Simulation summary

- rock-salt mercury polonide: r²SCAN+rVV10 net moment 0.00 μB/atom
- nadorite (PbSbO$_{2}$Cl): r2SCAN static permittivity 27.1
- orthorhombic La$_{2}$ThAl (space group Cmcm): r2SCAN net moment 0.00 μB/atom
- Pt2Pb (space group I4/mmm): r²SCAN+rVV10 calculated band gap 0.00 eV
- tetragonal ordered Hf$_{2}$In$_{2.5}$Al$_{0.5}$ (space group P4/m): r2SCAN volume 21.0 Å³/atom
- InGa (space group P4/mmm): a learned potential, on a structure that the potential relaxed and DFT didn't volume by a learned potential, on a structure that it relaxed and DFT didn't 21.91 Å³ per atom, formation energy by a learned potential, on a structure that it relaxed and DFT didn't 0.035 eV per atom, energy above rivals by a learned potential, on a structure that it relaxed and DFT didn't 35 meV per atom
- rhombohedral MgAl$_{2}$Te$_{4}$ (space group R$\bar{3}$m): r²SCAN+rVV10 volume 30.9 Å³/atom
- tetragonal RbCaAs (space group P4/nmm): LDA volume 32.3 Å³/atom
- orthorhombic ordered Hg$_{0.5}$Cd$_{0.5}$I$_{2}$ (space group Pban): HSE06 calculated least direct gap 2.40 eV, calculated band gap with spin-orbit coupling 2.06 eV
- KBaBi2O6 (space group Fm-3m): r2SCAN calculated band gap 0.00 eV
- rhombohedral Th$_{2}$CN (space group R$\bar{3}$m): anisotropic Eliashberg theory in PBEsol superconducting temperature by anisotropic Eliashberg theory 2.7 K
- cubic PaHfTc$_{2}$ (space group Fm$\bar{3}$m): PET-OMat, quasi-harmonic to first order (on a structure that the potential relaxed and DFT didn't) mean linear thermal expansion at 300 K by a learned potential 5.7 10⁻⁶/K, mean linear thermal expansion from 300 to 1000 K by a learned potential 5.9 10⁻⁶/K, mean Grüneisen parameter at 300 K by a learned potential 1.36, thermal expansion along a at 300 K by a learned potential 5.7 10⁻⁶/K, thermal expansion along b at 300 K by a learned potential 5.7 10⁻⁶/K, thermal expansion along c at 300 K by a learned potential 5.7 10⁻⁶/K
- monoclinic TaSbO$_{4}$ (space group C2/c): HSE06 calculated band gap 3.36 eV; vs measured: TaSbO4 (phase not stated): band gap = 3.7 eV (powder)
- monoclinic NaAcSb$_{2}$Se (space group P2$_{1}$/m): r²SCAN+rVV10 volume 28.2 Å³/atom
- monoclinic Bi$_{2}$CdS$_{4}$ (space group C2/m): r2SCAN density 6.21 g/cm³, energy above competing phases 4 meV/atom, cohesive energy 3.03 eV/atom
- monoclinic HfSeS$_{2}$ (space group P2$_{1}$/m): HSE06 calculated band gap 1.29 eV
- 2H-CdI2 (space group P-3m1): r²SCAN+rVV10 hole mass in the heaviest direction 2.45 mₑ, holes' distance to the next band at their edge 0.26 eV, electrons' least distance to the next band, among the states near their edge 2.52 eV, holes' least distance to the next band, among the states near their edge 0.00 eV, mean electron mass within the layers 0.43 mₑ
- RbBi3O4Cl2 (space group P4/mmm): r²SCAN+rVV10 net moment 0.00 μB/atom
- RaIn2Ga2 (space group I4/mmm): r2SCAN volume 27.1 Å³/atom
- cubic Pb$_{2}$Sm$_{2}$O$_{7}$ (space group Fd$\bar{3}$m): r2SCAN shear modulus 77 GPa, Young's modulus 198 GPa
- triclinic LiBrO$_{3}$·H$_{2}$O (space group P1): vdW-DF3-opt2 net moment 0.00 μB/atom
- orthorhombic K$_{6}$YBi$_{3}$ (space group Imm2): r²SCAN+rVV10 energy of formation -0.45 eV/atom
- monoclinic TbHo$_{2}$BiO$_{3}$ (space group C2/m), temperature: 300: r2SCAN lattice thermal conductivity in its best direction at 300 K by the Boltzmann equation in r2SCAN 2.74 W/(m K), mean lattice thermal conductivity with one isotope of each element at 300 K by the Boltzmann equation in r2SCAN 2.04 W/(m K), share of the heat-carrying phonons' scattering that is by four-phonon collisions at 300 K by the Boltzmann equation in r2SCAN 18 %, free path beyond which half of the heat is carried at 300 K by the Boltzmann equation in r2SCAN 22.5 nm, lattice thermal conductivity along a at 300 K by the Boltzmann equation in r2SCAN 1.88 W/(m K), lattice thermal conductivity along b at 300 K by the Boltzmann equation in r2SCAN 2.74 W/(m K)
- rhombohedral CdSiO$_{3}$ (cadmium metasilicate) (space group R$\bar{3}$c): r2SCAN mean electron mass 0.36 m_e